First-principles data

| Compound | Symmetry | System | Theory | Remark | Result |
|---|---|---|---|---|---|
| hexagonal SnTi3 | - | - | RPBE | - | N(E) within ~0.2 eV of EF 1.021 states/eV per atom |
| 3R-TaSe2 | - | two-dimensional (2D) nanosheet, 1-layer-thick film | PBE+D3(BJ) | - | N(E) within ~0.2 eV of EF 0.802 states/eV per atom |
| rock-salt ZrN | Fm-3m | (110) surface, 6.4 Å film | LDA | - | N(E) within ~0.2 eV of EF 0.454 states/eV per atom |
| (001) AgZr2 surface | I4/mmm | 6.1-Å-thick slab | PBE | - | N(E) within ~0.2 eV of EF 1.935 states/eV per atom |
| SnTaSe4 | P2/m | - | LDA | - | N(E) within ~0.2 eV of EF 0.436 states/eV per atom |
| (110) SnTi2N3Br surface | P4/mmm | 6.5-Å-thick slab | PBE | - | N(E) within ~0.2 eV of EF 0.311 states/eV per atom |
| Hf2Si | - | (101) film, about 10 Å thick, with Ge for the outermost Si | r²SCAN | - | N(E) within ~0.2 eV of EF 0.526 states/eV per atom |
| (11-20) TaHfC2 surface | R-3m | 9.6-Å-thick slab | PBEsol | - | N(E) within ~0.2 eV of EF 0.369 states/eV per atom |
| (100) NiCoB2 surface | Pmn2_1 | 4.5-Å-thick slab | LDA | - | N(E) within ~0.2 eV of EF 0.639 states/eV per atom |
| D022-TiGa3 | I4/mmm | (100) surface, 3.8 Å film | PBE | doubtful | N(E) within ~0.2 eV of EF 0.730 states/eV per atom |
| ReSTe | P63mc | - | PBE | - | N(E) within ~0.2 eV of EF 0.768 states/eV per atom |
| (11-20) Mn2SbBi surface | P-6m2 | 4.2-Å-thick slab | PBE | - | N(E) within ~0.2 eV of EF 0.699 states/eV per atom; spin polarisation of the electronic states near the Fermi level 7.33 %; maximum spin magnetic moment on a single atom 3.339 μB |